hydroxylated (0001) surface of hexagonal La$_{2}$O$_{3}$ with 10.0 OH groups per nm², surface O atom (bonded to H and 3 La, and to Hf of the adsorbate; donating an H bond to N; 0.2 Å below the adsorbate-free surface's top heavy atom) beside the adsorbed product of the step O-Hf(NEtMe)3* + H2O → O-Hf(NEtMe)2(OH)* + HNEtMe (earlier: Hf(NEtMe)4 binds at O-H and loses NEtMe as HNEtMe), adsorbate coverage of 0.83 per nm² by r²SCAN ΔSCF on r²SCAN+rVV10 geometries (remark: its lab check passed, but had no case like this; one of several forms of this termination; the surface is metastable, as it has a lower form; the substrate's O line converged slowly; the product may have lower forms) → O 1s CLS in the initial-state approximation, relative to the substrate peak 0.84 eV